DFT results

optPBE-vdW gives Mg2Sn2Pb4Te7S (P1) (remark: doubtful: it includes the strain energy of another functional's geometry) an alloy formation enthalpy from the C2/m parent compounds Pb2SnMgTe4 and Pb2SnMgS4 of 9.425 meV/atom.